Zr2TiSnO8 (P2) | DFT-r2SCAN | electron density of states mass 5.4 m_e | effective density of conduction states at 300 K 3.2e+20 per cm³ | distance to the next conduction band 0.46 eV | hole mass 3.2 m_e | hole density of states mass 4.5 m_e | effective density of valence states at 300 K 2.4e+20 per cm³
K2PaMoO6 (I4/mmm) | DFT-r2SCAN | mean electron mass 1.30 electron masses
tetragonal Rh₂SbO₆ (No. 136) | DFT-r2SCAN | electrons per atom (filled shells, Rh 4d) 7.1 | band centre from the Fermi level (filled shells, Rh 4d) -3.13 eV | electrons per atom (filled shells, Sb 5s) 0.7 | band centre from the Fermi level (filled shells, Sb 5s) -9.43 eV | electrons per atom (filled shells, Sb 5p) 1.0 | band centre from the Fermi level (filled shells, Sb 5p) -6.47 eV
trigonal Ba₃InTe₂O₉ (No. 164) | DFT-r2SCAN | mean Bader charge (Ba) 1.61 e | mean Bader charge (In) 1.93 e | mean Bader charge (Te) 2.56 e | mean Bader charge (O) -1.32 e